{"compound": "monoclinic GeMg3O8Sn4", "space_group": "Pm, no. 6", "method": "rev-vdW-DF2", "electron effective mass [electron masses]": 0.52}
{"compound": "Mg2SiS4", "space_group": "P-3m1", "system": "-1% uniaxial strain along [11-20]", "method": "GGA-PBEsol", "electron effective mass [electron masses]": 0.32}
{"compound": "triclinic KO4Se", "space_group": "P-1, no. 2", "system": "+0.75% [100] uniaxial strain", "method": "r²SCAN", "electron effective mass [electron masses]": 1.64}
{"compound": "titanite-type CaGe2O5", "space_group": "C2/c, no. 15", "system": "external pressure of 16 GPa", "method": "AM05", "electron effective mass [electron masses]": 0.37}